First-principles data

At the r²SCAN level, the (10-10) surface of wurtzite GaN (space group P63mc) (8.3 Å film) (remark: doubtful: it includes the strain energy of another functional's geometry) shows a surface energy γ of 1.86 J/m^2.
At the PBEsol level, the (11-20) surface of LiBiO3 (space group R-3c) (10.8 Å film) shows a surface energy γ of 1.15 J/m^2.
At the PBEsol level, the GaInO3(10-11) surface (space group R-3, No. 148) (8.6 Å film) shows a surface energy γ of 1.65 J/m^2.
According to LDA, the PdPtSi2(010) surface (space group P2_1/m, No. 11) (5.3 Å film) has a surface energy γ of 1.76 J/m^2.
At the PBEsol level, the IrLaSi3(100) surface (space group I4mm, No. 107) (6.4 Å film) shows a surface energy γ of 1.44 J/m^2.
According to SevenNet-0 (machine-learned potential), the N2NaTa(11-20) surface (space group R-3m, No. 166) (6.2 Å film) has a surface energy γ of 1.27 J/m^2.
According to WC, the (100) surface of Mo2AsP (space group Pmn21) (6.5 Å film) (remark: doubtful: it includes the strain energy of another functional's geometry) has a surface energy γ of 2.09 J/m^2.
According to PBE, the MgO4Zn3(010) surface (space group Cm, No. 8) (6.6 Å film) has a surface energy γ of 0.99 J/m^2.
According to r²SCAN, the PbS2Sn(010) surface (space group Amm2, No. 38) (6.2 Å film) has a surface energy γ of 0.45 J/m^2.
At the revPBE+D3 level, the CdMgS2(11-20) surface (space group P3m1, No. 156) (8.2 Å film) (remark: doubtful: it includes the strain energy of another functional's geometry) shows a surface energy γ of 0.69 J/m^2.
According to PET-OMat-S+D3(BJ) (machine-learned potential), the AlN4Sc3(11-20) surface (space group R-3m, No. 166) (6.3 Å film) has a surface energy γ of 2.95 J/m^2.
According to PET-OMat-S (machine-learned potential), the CoGeNiSi(100) surface (space group P2_1, No. 4) (9.2 Å film) has a surface energy γ of 1.12 J/m^2.
At the MACE-MPA-0 (machine-learned potential) level, the hcp Zn(0001) surface (space group P6_3/mmc, No. 194) (16.2 Å film) shows a surface energy γ of 0.32 J/m^2. Experiment gives it a surface energy of 0.575 J/m² (hcp, single crystal, (0001) face, cleavage).
According to r²SCAN, the GeTiY(100) surface (space group P4/nmm, No. 129) (4.0 Å film) (remark: doubtful: it includes the strain energy of another functional's geometry) has a surface energy γ of 1.60 J/m^2.
At the PBE+D3(BJ) level, the (11-20) surface of GaAlSb2 (space group P3m1) (8.7 Å film) (remark: doubtful: it includes the strain energy of another functional's geometry) shows a surface energy γ of 0.65 J/m^2.
At the r²SCAN level, the (001) surface of rock-salt HfN (space group Fm-3m) (4.5 Å film) (remark: doubtful: it includes the strain energy of another functional's geometry) shows a surface energy γ of 1.71 J/m^2.
At the MACE-MPA-0 (machine-learned potential) level, the Cu2O(111) surface (space group Pn-3m, No. 224) (4.9 Å film) shows a surface energy γ of 0.76 J/m^2.
According to PBE, the NiSi2(111) surface (space group Fm-3m, No. 225) (12.4 Å film) has a surface energy γ of 1.03 J/m^2.
According to PBEsol, the c-BN(110) surface (8.9 Å film) has a surface energy γ of 3.16 J/m^2.
At the r²SCAN level, the Cs2PdPt2Se4(110) surface (space group Fmmm, No. 69) (8.6 Å film) shows a surface energy γ of 0.82 J/m^2.
According to SevenNet-0 (machine-learned potential), the CoLiO2(110) surface (space group P4/mmm, No. 123) (4.2 Å film) has a surface energy γ of 0.25 J/m^2.
At the MEAM (force field) level, the (10-10) surface of CoNi2Al3 (space group P-3m1) (14.0 Å film) shows a surface energy γ of 1.60 J/m^2.
At the PBEsol level, the IrPd2(010) surface (space group Cmmm, No. 65) (17.4 Å film) shows a surface energy γ of 2.77 J/m^2.
At the r²SCAN level, the CHfN2Ti2(010) surface (space group Immm, No. 71) (8.8 Å film) shows a surface energy γ of 1.53 J/m^2.